With r2SCAN-D4//ωB97X-D3(BJ), we obtain for gaseous NbF5(PH3) (name: pentafluoro(phosphine)niobium) (remark: not checked against measurements; DFT may falsely share the charge between the ion's pieces) an adiabatic ionization energy (the cation is in loosely held pieces) of 9.53 eV.
With DFT (r2SCAN), we obtain for an O atom (bonded to 2 In and 2 Ga; to 1 In and 2 Ga without the defect; 3.65 Å from the defect) at interstitial H (charge -1; as H on metal; nearest metals Zn at 1.7 Å, Ga at 1.7 Å, Ga at 3.1 Å, Ga at 3.4 Å and Zn at 3.5 Å) in a-InGaZnO (In:Ga:Zn = 2:2:1) (remark: not checked against measurements; a learned potential made the glass; usually not the lowest form at this charge; without the cell's charged background, about 0.2 eV higher per unit of positive charge; with the core hole its sign may differ) an initial-state O 1s binding-energy shift (relative to its element's mean in the defect-free film) of 0.36 eV and an initial-state O 1s binding-energy shift (relative to the same atom without the defect) of 0.03 eV.